Computed values

InO (I4/mmm), Cl on O's site, in the growth that favours it most; r2SCAN with HSE06 band edges; formation energy with Fermi level in mid gap: 1.09 eV
NaZnP (No. 129), O at the P position, in the growth limit that most favours this defect; r2SCAN with HSE06 band edges (remark: further charges may be stable); formation energy with Fermi level in mid gap: 2.21 eV
monoclinic arsenic selenide (No. 14), Se-on-As antisite defect, 4e position (0.37, 0.2, 0.76), grown under conditions most conducive to this defect; r2SCAN+rVV10 with HSE06 band edges; formation energy with Fermi level in mid gap: 0.80 eV
Ag2CdSnSe2S2 (No. 42), Sb at the Sn position, in the growth limit that most favours this defect; r2SCAN+rVV10 with HSE06 band edges; formation energy with Fermi level in mid gap: 0.67 eV